DFT results

CdGeN₂ (I-42d) by r2SCAN+rVV10 -> bulk modulus 167 GPa
MnFe₃In₂O₉ (Cmcm) by r2SCAN+U+rVV10 -> bulk modulus 187 GPa
WFe (P6₃/mmc) by r2SCAN -> bulk modulus 228 GPa
ThZr₅Ni₂ (Amm2) by PBEsol -> bulk modulus 105 GPa
Li₃WO₄(OH) (P-1) by r2SCAN -> bulk modulus 65 GPa
Y₃Sc₂Al₃O₁₂ garnet by r2SCAN -> bulk modulus 171 GPa
Ti₈Co₂ZnC₈ (I4/mmm) by r2SCAN -> bulk modulus 234 GPa
NiMnRuO4 (Imma) by r2SCAN+U -> bulk modulus 168 GPa
Li3MnC (P4/nmm) by r2SCAN -> bulk modulus 51 GPa
Zr4IrSi4 (C2/m) by r2SCAN -> bulk modulus 168 GPa
SrLaFe₄Si₄ (P4/mmm) by r2SCAN -> bulk modulus 77 GPa
NiO (P6₃/mmc) by r2SCAN+U -> bulk modulus 212 GPa; vs experimental value: NiO (halite, Fm-3m): bulk modulus 199 GPa (static compression)
SrAu₂O₄ (I4₁/a) by r2SCAN+rVV10 -> bulk modulus 115 GPa
ordered Cd₂PI₀.₅Br₀.₅ (I-42m) by r2SCAN+rVV10 -> bulk modulus 41 GPa
Fr₂BiH (I4mm) by r2SCAN+rVV10 -> bulk modulus 9 GPa
ordered Cs₂SbI₀.₅BrCl₄.₅ (I-4m2) by r2SCAN -> bulk modulus 11 GPa